DFT results

DFT-r2SCAN gives amorphous Cu75Zr25 (remark: a learned potential made the glass; some cells are partly ordered) a Kubo-Greenwood resistivity at 300 K of 163 μΩ cm.

DFT-r2SCAN predicts that amorphous W40Ni30P20B10 (remark: a learned potential made the glass) has a Kubo-Greenwood resistivity at 300 K of 196 μΩ cm.

DFT-r2SCAN gives a-Ta₀.₇₅P₀.₂₅ (remark: a learned potential made the glass) a Kubo-Greenwood resistivity at 300 K of 190 μΩ cm.

DFT-r2SCAN predicts that non-crystalline W₀.₅B₀.₄N₀.₁ (remark: a learned potential made the glass) has a Kubo-Greenwood resistivity at 300 K of 197 μΩ cm.

DFT-r2SCAN gives a-B₂₈Ni₅₀W₂₂ (remark: a learned potential made the glass) a Kubo-Greenwood resistivity at 300 K of 163 μΩ cm.

DFT-r2SCAN predicts that a-Cu₉Ni₆₃Si₂₈ (remark: a learned potential made the glass; some cells are partly ordered) has a Kubo-Greenwood resistivity at 300 K of 117 μΩ cm.

DFT-r2SCAN gives a-Ni₄₈P₂₅Zr₂₇ (remark: a learned potential made the glass) a Kubo-Greenwood resistivity at 300 K of 233 μΩ cm.

DFT-r2SCAN gives a-Mo₆₄Nb₃₆ (remark: a learned potential made the glass) a Kubo-Greenwood resistivity at 300 K of 104 μΩ cm.

DFT-r2SCAN gives non-crystalline B₄₀Mo₄₄N₁₀W₆ (remark: a learned potential made the glass) a Kubo-Greenwood resistivity at 300 K of 168 μΩ cm.

DFT-r2SCAN gives a-Ir₃₉Ti₃₃Zr₂₈ (remark: a learned potential made the glass) a Kubo-Greenwood resistivity at 300 K of 192 μΩ cm.

DFT-r2SCAN gives a-W₀.₇B₀.₃ (remark: a learned potential made the glass) a Kubo-Greenwood resistivity at 300 K of 164 μΩ cm.

DFT-r2SCAN predicts that a-Mo₆₈Si₆Ta₂₆ (remark: a learned potential made the glass; some cells are partly ordered) has a Kubo-Greenwood resistivity at 300 K of 121 μΩ cm.